Simulation summary

| compound | space group | system | method | remark | result |
|---|---|---|---|---|---|
| tetragonal P42/nmc Hf0.5Zr0.5O2 with Al and Ta substituting 6.25% and 6.25% of the cations, respectively | - | clamped to the polar phase's (001) plane at 0% biaxial strain, in its own lowest orientation, one quasi-random Hf14Zr14Al2Ta2O64 cell | DFT (r2SCAN) | not checked against measurements; the tetragonal cell is distorted, and is tetragonal only on average | mean optical permittivity 4.80 |
| slab of Si(111) whose top-layer atoms are each capped with one H | - | etch step (*Si)3Si(OCH3) + HCl(g) → (*Si)2SiCl(OCH3) + *SiH (HCl breaking the Si-Si back bond), 1.15 nm² cell | r2SCAN+rVV10 | this method missed its lab check on barriers | activation barrier (from the adsorbed state) 1.79 eV; transition-state energy (relative to the separated reactants) 1.44 eV; reverse barrier 1.58 eV |
| ZrSi2 | Cmcm | S migration by the interstitial mechanism, at rest S takes a site of Si and pushes that atom out, in the slowest direction, along [010] | r2SCAN+rVV10 + harmonic transition-state theory on rescaled r2SCAN geometries and vibrations | not checked against measurements; one saddle of the network is mostly a move of host atoms, with an assumed prefactor; most of the impurity would be trapped at vacancies, so a measured diffusivity would be lower | log10 of the diffusivity in m²/s (100 °C) -38.1; log10 of the diffusivity in m²/s (400 °C) -24.1; log10 of the diffusivity in m²/s (800 °C) -17.7; activation energy of diffusion (Arrhenius slope at 400 °C) 2.31 eV; log10 of the diffusion prefactor D0 in m²/s (400 °C) -6.8 |
| 3C-SiC | F-43m | substitutional F impurity at the C site, charge +2, 1 unpaired electron, no free-carrier scattering | PBEsol (partly with r2SCAN force constants) + T-matrix and Boltzmann transport | the same calculation in r2SCAN missed its lab check on dopants that give free carriers; the defect's scattering is probably a little low; leaves out scattering by the defect's spin or reorientation; may not be converged in the phonon mesh; rough, as it's largely extrapolated to long waves; from a small supercell, whose images affect the defect strongly; rough, as an atom is too loosely held to be harmonic | lattice thermal conductivity at 300 K (1e21 defects/cm³) 55.5 W/(m K) |
| Si-terminated Mo3Si(110) with one Mo atom 0.6 Å below the surface replaced by Pd | - | - | rev-vdW-DF2 | - | height of Pd above the clean surface's top atoms -0.41 Å; displacement of Pd from the lattice site 0.25 Å; distance from Pd to the nearest Si 2.52 Å; distance from Pd to the nearest Mo 2.75 Å; Bader charge of Pd -0.45 e; largest displacement of a host atom 0.05 Å |
| polar orthorhombic (Pca21) Hf0.5Zr0.5O2 with Ba on 3.12% of the cation sites and compensating vacancies on 1.56% of the O sites | - | clamped to the polar phase's (001) plane at +2% biaxial strain, in its own lowest orientation, one quasi-random Zr16Hf15BaO63 cell | DFT (LDA) | not checked against measurements | energy relative to the polar Pca21 film -14.9 meV per formula unit |
| Mo | Im-3m | zirconium atoms randomly occupying molybdenum lattice sites, 12.0 per 100 lattice sites, atoms at rest, averaged over directions | PBEsol + Kubo-Greenwood | - | residual resistivity 11.3 μΩ cm; residual resistivity per defect concentration 0.94 μΩ cm per % of sites |
| In2O3 with an amorphous structure | - | O atom (bonded to 4 In; 3.08 Å from the defect) at interstitial H (charge -1; as H on metal; nearest metals In at 1.9 Å, In at 2.1 Å, In at 2.9 Å, In at 3.3 Å and In at 3.4 Å) | LAK on r2SCAN geometries | such values missed their lab check; a learned potential made the glass; usually not the lowest form at this charge | quadrupole coupling C_Q of ¹⁷O -1.49 MHz |
| F/a-HfO2 at 6.7 F atoms nm⁻² | - | surface Hf atom (bonded to 3 O and 3 F, and to Cl of the adsorbate; 2.7 Å below the adsorbate-free surface's top heavy atom) beside intact adsorbed TaCl5, coverage 0.84 per nm² | r2SCAN ΔSCF on r2SCAN+rVV10 geometries | its lab check passed, but had no case like this; one small patch, and a learned potential made the glass; the surface is metastable, as it has a lower form; its calibration, in a metal, may not carry over; less sure for a transition metal in a compound | core-level Hf 4f7/2 binding energy (from the vacuum level of the adsorbate-free surface, calibrated to one measured line) 22.62 eV |
| amorphous InGaZnO4 (cooled at 3 K/ps) | - | O atom (neighbours Ga at 1.77 Å (which has 3 O), Ga at 1.83 Å (4 O), Zn at 2.08 Å (5 O); 3.12 Å from the defect) at an O vacancy (charge +2; the missing O was bonded to 1 In, 1 Ga and 1 Zn; nearest metals In at 2.1 Å, Ga at 2.4 Å, Zn at 2.7 Å, Ga at 3.6 Å and Ga at 3.7 Å), 1 eV broadening, energy scale calibrated to ZnO's measured peak | LAK with a full core hole on r2SCAN geometries | not checked against measurements; a learned potential made the glass; includes a lasting rearrangement of the glass | peak cross-section of the O K-edge absorption (1st of 5 peaks) 0.38 Mb; peak cross-section of the O K-edge absorption (2nd of 5 peaks) 1.04 Mb; peak cross-section of the O K-edge absorption (3rd of 5 peaks) 0.88 Mb; peak cross-section of the O K-edge absorption (4th of 5 peaks) 0.43 Mb; peak cross-section of the O K-edge absorption (5th of 5 peaks) 0.40 Mb |
| amorphous oxide with a metal composition of In:Ga:Zn = 4:1:1 | - | In atom (neighbours O at 2.13, 2.13, 2.18, 2.21 and 2.23 Å; H at 1.86 Å; nearest metal Ga at 3.13 Å; 1.86 Å from the defect) at an O vacancy with one H 4.1 Å away (charge -1; as H on metal; the missing O was bonded to 3 In and 1 Ga; the metals nearest to the vacant site are In at 1.6 Å, In at 1.7 Å, In at 2.5 Å, In at 3.3 Å and In at 3.4 Å) | DFT (r2SCAN) | such values missed their lab check, which had only other elements; a learned potential made the glass; it may ionize in a larger cell; metals trap two of the electrons, and in HSE06 such forms are almost never as stable as charge +1; the sign means little, as η is near 1 | quadrupole coupling C_Q of ¹¹⁵In -113 MHz; field-gradient asymmetry η 0.94 |
| amorphous oxide with a metal composition of In:Ga:Zn = 2:1:1 | - | In atom (bonded to 7 O; 3.69 Å from the defect) at an O vacancy holding one H (charge +1; as H on metal; the missing O was bonded to 1 In and 2 Ga; nearest metals Ga at 1.7 Å, Ga at 2.2 Å, In at 2.3 Å, In at 3.0 Å and Zn at 3.4 Å) | DFT (r2SCAN) | not checked against measurements; a learned potential made the glass; without the cell's charged background, about 0.2 eV higher per unit of positive charge; with the core hole its sign may differ | initial-state In 1s binding-energy shift (relative to its element's mean in the defect-free film) 0.13 eV; initial-state In 1s binding-energy shift (relative to the same atom without the defect) -0.01 eV |
| C | Fd-3m | Mg on C's site next to Si on C's site, in its lowest form at each charge | hybrid DFT (HSE06) | - | transition level above valence band (0/-1) 4.31 eV; pressure coefficient of the transition level's height above the valence band (0/-1) 10 meV/GPa; pressure coefficient of the transition level's depth below the conduction band (0/-1) -4 meV/GPa |
| solid Zn(C11H11N2)2 (C11H11N2 has SMILES Cc1cc(C)c(-c2ccccn2)[n-]1) | - | molecular crystal, space group P-1, 4 formula units per primitive cell | rev-vdW-DF2 | - | density 1.405 g/cm³ |
| amorphous In-Ga-Zn oxide (In:Ga:Zn = 4:2:3) | - | O atom (bonded to 3 In; 2.94 Å from the defect) at an O vacancy with one H 3.4 Å away (charge -1; as H on metal; the missing O was bonded to 1 In, 1 Ga and 2 Zn; the metals nearest to the vacant site are In at 1.4 Å, In at 2.1 Å, In at 2.1 Å, Zn at 3.0 Å and Ga at 3.4 Å) | DFT (r2SCAN) | not checked against measurements; a learned potential made the glass; metals trap two of the electrons, and in HSE06 such forms are almost never as stable as charge +1; without the cell's charged background, about 0.2 eV higher per unit of positive charge; with the core hole its sign may differ | initial-state O 1s binding-energy shift (relative to its element's mean in the defect-free film) -0.39 eV; initial-state O 1s binding-energy shift (relative to the same atom without the defect) -0.09 eV |
| individual Pt adatom on Ir(111) at +3% (tensile) in-plane biaxial strain | - | - | r2SCAN+rVV10 | this method missed its lab check on metal adatoms; the program warned about an electronic state | adsorption energy from the free atom (negative if bound) -5.365 eV |
| β-Si3N4(0001) terminated with 6.0 NH2 and 6.0 NH groups per nm² | - | reaction Si-N-H* + Ti(NMe2)4 → Si-N-Ti(NMe2)3* + HNMe2 (next cycle's ligand exchange; following N-H* + SiCl4 → N-SiCl3* + HCl and then N-SiCl3* + NH3 → N-SiCl2(NH2)* + HCl and then N-SiCl2(NH2)* + NH3 → N-SiCl(NH2)2* + HCl and then N-SiCl(NH2)2* + NH3 → N-Si(NH2)3* + HCl; the grafted Si is bonded to one NH of the surface), 1.50 nm² cell | RPBE//r2SCAN+rVV10 | r2SCAN+rVV10 missed its lab check on barriers | activation barrier (from the adsorbed state) 1.10 eV; transition-state energy (relative to the separated reactants) 1.61 eV; reverse barrier (from the adsorbed products) 0.29 eV |
| gas-phase proton-transfer reaction IrCl3 + H2O2 → Ir(OOH)Cl2 + HCl | - | - | transition-state theory with Eckart tunneling on PW6B95-D3(BJ)//ωB97X-D3(BJ) | the same calculation in ωB97M-V missed its lab check on rates; overstated, as the saddle lies below the reactants; strong spin-orbit coupling is left out | log10 of the rate constant in cm³ molecule⁻¹ s⁻¹ (100 °C, high-pressure limit) -12.4; log10 of the rate constant in cm³ molecule⁻¹ s⁻¹ (200 °C, high-pressure limit) -12.7; log10 of the rate constant in cm³ molecule⁻¹ s⁻¹ (300 °C, high-pressure limit) -12.9; log10 of the rate constant in cm³ molecule⁻¹ s⁻¹ (400 °C, high-pressure limit) -13.0 |
| BeSe | F-43m | in shear on (111) along [-1-12], other stresses relaxed | DFT-PBEsol | the same calculation in r2SCAN missed its lab check | ideal shear strength (first peak of the true stress) 14.3 GPa |
| ZrSiO4 | I4_1/amd | substitutional Al impurity at the Si site, net spin 1 μB at charge 0 and 0 μB at charge -1 | HISS | the same atoms are lower as another defect; from an extrapolated curve; such values missed their lab check | relaxation energy (charge 0, from the geometry of charge -1) 1.44 eV; Huang Rhys factor (charge 0, from the geometry of charge -1) 34 |
| w-AlN | - | Ti-Zr pair (Ti_Al–Zr_Al), charge -1, spin 1/2, about Cs symmetry, nucleus: Al with 4 N at 1.80 to 1.91 Å, 3.19 Å from the atom with the most spin, mean of 2 alike | hybrid DFT (HSE06) | the ground state is unsure; the isotropic part lacks core polarization | principal ²⁷Al hyperfine value (smallest in size) 21.1 MHz; principal ²⁷Al hyperfine value (middle in size) 21.4 MHz; principal ²⁷Al hyperfine value (largest in size) 25.6 MHz |
| monoclinic ZrO2 | - | Ge-Si pair (Ge_Zr–Si_Zr), charge -1, spin 1/2, about C1 symmetry, nucleus: O with 1 Ge at 1.82 Å and 2 Zr at 2.11 to 2.18 Å, 1.82 Å from the atom with the most spin | r2SCAN on HSE06 geometries | this charge is never the stable one | quadrupole coupling eQVzz/h of ¹⁷O -4.67 MHz; net spin on the atom (in its Voronoi cell) 0.060 electrons |
| α-cristobalite SiO2(101) with 4.9 single silanols per nm² | - | reaction O-H* + O-AlMe(OiPr)* → (O)2Al(OiPr)* + CH4 (later ligand exchange; following O-H* + AlMe2(OiPr) → O-AlMe(OiPr)* + CH4; the grafted Al is bonded to one O and one OH of the surface), 1.63 nm² cell | RPBE//r2SCAN+rVV10 | not checked against measurements | reaction energy (to the separated products) -0.82 eV; reaction energy (to the adsorbed products, before desorption) -0.76 eV; desorption energy of the gaseous product -0.06 eV |
| amorphous oxide with a metal composition of In:Ga:Zn = 3:1:2 | - | O atom (bonded to 3 In and 1 Zn; 3.77 Å from the defect) at interstitial H (charge +1; as a hydroxyl; nearest metals Zn at 2.4 Å, Zn at 2.5 Å, Zn at 2.7 Å, Zn at 2.8 Å and Ga at 3.1 Å) | HSE06 on r2SCAN geometries | such values missed their lab check; a learned potential made the glass | quadrupole coupling C_Q of ¹⁷O -2.69 MHz |